Simulation summary

We ran r2SCAN+rVV10 on a Si atom (in C7H20NSi, which has no bond to the surface; bonded to 3 C and N) of reacted SiMe3(NEt2) (turned into C7H20NSi (with H from the slab, with no bond to the surface)) on hydroxylated anatase TiO2(001), with 4.7 terminal OH per nm² (coverage 0.78 per nm²) (remark: the real surface's full reconstruction is left out; other products may be lower) and found that its shortest Si–C bond is 1.85 Å, its longest Si–C bond is 1.87 Å, its r(Si-N) is 1.86 Å and its Δz above the uppermost heavy atom of the adsorbate-free surface is 2.7 Å.